Calculations on Pd solute at the CSL-matched Cu(111)‖Ru(0001) interface (Γ = 1/0.72 atoms/nm², 13:12 interface supercell, twisted by 16.1°, Ru lattice strained -2.7% and -2.7%) with RPBE (remark: not checked against measurements; an idealized interface, with no sites tried inside the Ru) yield an E_seg at the most favorable segregation site, relative to a substitutional site in bulk Cu (negative if bound) of -0.02 eV.

With transition-state theory on optB88-vdW//r2SCAN+rVV10, we obtain for H2O adsorbed on a full inhibitor layer of acetylacetone (enol) (bound by Hacac + NH2* → C5H7O2* + NH3; 3.4 per nm²) on a-Si3N4 with an areal density of 4.3 per nm² for NH2 and 4.3 per nm² for NH (lateral cell area 1.16 nm², under 10 Pa of gas) (remark: r2SCAN+rVV10 missed its lab check on layers' densities and losses; one patch of a glass that a learned potential made; the slab has a lower form) a lg θeq for molecular adsorption at 250 °C, with no reactions considered of -8.0.

With r2SCAN+rVV10, we obtain for the ferroelectric orthorhombic phase of HfO2 with 12.5% Ce on cation sites, the dopants filling neighbouring cation layers perpendicular to [010] one after another (unstrained Hf28Ce4O64 supercell) (remark: not checked against measurements) a K_VRH of 220 GPa and a Hill shear modulus, GH of 108 GPa.

With r2SCAN+rVV10, we obtain for MoCl5 adsorbed on a full inhibitor layer of (dimethylamino)trimethylsilane (bound by SiMe3(NMe2) → SiC5H14N* + ½ H2; 2.0 per nm²), less one molecule per cell, on bare W(110) (1.48 nm² cell) (remark: not checked against measurements) a molecular adsorption energy (negative if bound) of -7.40 eV.

With a collision-limit estimate on ωB97M(2)//PBE0-D3(BJ), we obtain for the gas-phase reaction GaHBr2 → GaHBr + Br (remark: not checked against measurements) a log₁₀ of the upper-bound high-pressure-limit rate coefficient in s⁻¹ at 200 °C of -23.5, a log₁₀ of the upper-bound high-pressure-limit rate coefficient in s⁻¹ at 300 °C of -16.5 and a log₁₀ of the upper-bound high-pressure-limit rate coefficient in s⁻¹ at 400 °C of -11.6.

With harmonic transition-state theory on r2SCAN+rVV10//rev-vdW-DF2, we obtain for the reaction SiI4* → SiI3* + I* on Si-terminated NbSi2(10-12) (remark: the same calculation in rev-vdW-DF2 missed its lab check on barriers; it probably has a faster way to split) a log10 kf(200 °C) in s⁻¹ of 9.4, a log10 kf(300 °C) in s⁻¹ of 10.0, a log10 kf(400 °C) in s⁻¹ of 10.4, a 300 °C reverse rate constant per site at unit coverages, log10(k/s⁻¹) of -5.3 and a log10 of the reaction probability per incident gas molecule at 300 °C of -0.2.

Calculations on Si2Cl6/a-SiO2 (dried surface, strained exposed Si, 1.4 free OH nm⁻²) (coverage 0.69 per nm², reacted: split into Si2Cl5 (on O) and Cl (on Si), 1 Si-Cl bond opened) with ωB97M-V//r2SCAN+rVV10 (remark: the same calculation in r2SCAN+rVV10 missed its lab check; one small patch, and a learned potential made the glass; the surface is metastable, as it has a lower form; other products may be lower) yield an E_ads for reactive adsorption from the gas phase (negative if exothermic) of -3.28 eV.

Calculations on the gas-phase reaction SbCl3(py) → SbCl3 + pyridine (py: pyridine) with CCSD(T)//PBE0-D3(BJ) (remark: not checked against measurements) yield a bond dissociation enthalpy at 298 K of 48.2 kJ/mol.

Calculations on an isolated slab with 8 metal-atom layers built from bulk P42/nmc ZrO2 in the (112) orientation (HCl adsorbed on both surfaces at 3 per 37 Å² each, indexed to lattice parameters 3.6, 3.6 and 5.2 Å) with r2SCAN+rVV10 (remark: not checked against measurements; it may have no barrier to the lower form; only metastable) yield an expansion (+) or contraction (−) of the 1–2 cation layer spacing relative to bulk (numbering starts at the outermost layer, both faces averaged) of 0.7 %, an expansion (+) or contraction (−) of the 2–3 cation layer spacing relative to bulk (numbering starts at the outermost layer, both faces averaged) of 3.2 %, an expansion (+) or contraction (−) of the 3–4 cation layer spacing relative to bulk (numbering starts at the outermost layer, both faces averaged) of -0.7 % and an expansion (+) or contraction (−) of the 4–5 cation layer spacing relative to bulk (numbering starts at the outermost layer, both faces averaged) of 2.1 %.

Calculations on the nearest metal to an H on metal at an O vacancy holding one H (charge +1) in amorphous mixed oxide of indium, gallium and zinc in the atomic proportions 2:1:2 with HSE06 ΔSCF on r2SCAN geometries (remark: not checked against measurements; a learned potential made the glass; some sites include a lasting rearrangement of the glass) yield a 1σ spread of the Zn 2p core-level binding-energy shift over 4 sites where that atom is Zn of 0.29 eV.

With PBE0-D3(BJ)//ωB97X-D3(BJ), we obtain for the gas-phase dipolar dissociation Si(O)H(OH) + e⁻ → Si(O)H⁺ (rearranged) + OH⁻ + e⁻ (remark: not checked against measurements) a 0 K thermochemical threshold energy of 10.03 eV.

With PBEsol ΔSCF on r2SCAN+rVV10 geometries, we obtain for a Ga atom (in ClGa; bonded to Cl, and to 3 Ru of the surface) of reacted GaCl3 (split into ClGa (on Ru) and 2 × Cl (on Ru)) on Ru(0001) surface with a 1/4 ML p(2×2) oxygen adlayer in hcp hollow sites (adsorbate coverage of 0.99 per nm²) (remark: its lab check passed, but had no case like this; its calibration, in a metal, may not carry over; other products may be lower) an EB(Ga 2p3/2) (EF = 0, calibrated to one experimental line) of 1116.67 eV.

Calculations on the reaction [C4H9O3P]H* + HfCl4 → [C4H9O3P]HfCl3* + HCl at a full inhibitor layer of butylphosphonic acid (bound by BuPO3H2 + OH* → PC4H10O3* + H2O; 3.3 per nm²), less one molecule per cell, on amorphous HfO2 with 6.7 OH per nm² (1.19 nm² cell, gas at 10 Pa) with transition-state theory on HSE06-D3(BJ)//r2SCAN+rVV10 (remark: not checked against measurements; one patch of a glass that a learned potential made; the reference layer relaxed to a lower form; with estimated vibrations) yield a log10 of the first-order rate constant for reaction of the adsorbed species, in s⁻¹, at 250 °C of 3.8.

Calculations on HCl-induced splitting of GaCl2(H2O)-AsH2 (GaAs model cluster) at its Ga–As bond under aqueous conditions (1 M pre-complexed etchant, +3 explicit H2O, new metal-ligand bond forms first) with LC-ωPBE-D3(BJ)/SMD//B3LYP-D4 (remark: this method missed its lab check; the change with temperature is unreliable; the metal has fewer neighbors than in many solids, so may react far more easily than its film; the metal may hold too few waters; ωB97M-V's barriers on metals are below measured ones) yield a log10(k_Eyring/s⁻¹) per bond at 80 °C with 1 mol/L pre-associated etchant of 4.5.

Calculations on an F atom (bonded to Ir of the surface; one of 2 alike) of reacted XeF2 (split into Xe (on Ir) and 2 × F (on Ir)) on clean (111) surface of iridium (adsorbate coverage of 0.98 per nm²) with r2SCAN+rVV10 (remark: other products may be lower) yield a bond length between adsorbate F and surface Ir of 1.94 angstrom and a Δz above the uppermost heavy atom of the adsorbate-free surface of 2.0 angstrom.

Calculations on an O atom (bonded to 2 In and 2 Ga; 3.10 Å from the defect) at an O vacancy holding one H (charge +1; as H on metal; the missing O was bonded to 2 In and 1 Ga; nearest metals In at 2.0 Å, In at 2.2 Å, Ga at 2.9 Å, Ga at 3.1 Å and Zn at 3.2 Å) in low-density a-InGaZnO4 (ρ = 5.53 g/cm³) with HSE06 on r2SCAN geometries (remark: such values missed their lab check; a learned potential made the glass) yield a C_Q(¹⁷O) of 3.25 MHz.